Calculated properties

When an O atom (neighbours Zn at 1.94 Å (which has 4 O), Zn at 1.95 Å (4 O), In at 2.03 Å (5 O); 2.83 Å from the defect) at an O vacancy holding one H (charge -1; as H on metal; the missing O was bonded to 1 In, 1 Ga and 1 Zn; nearest metals Zn at 1.6 Å, Ga at 2.0 Å, In at 2.5 Å, Ga at 3.2 Å and Zn at 3.7 Å) in a-InGaZnO4 (low density, 4.75 g/cc) is calculated with r²SCAN ΔSCF (remark: not checked against measurements; a learned potential made the glass; metals trap two of the electrons, and in HSE06 such forms are almost never as stable as charge +1; without the cell's charged background, about 0.2 eV higher per unit of positive charge), the O 1s XPS binding energy shift vs. the mean over O atoms in the defect-free film is -0.96 eV.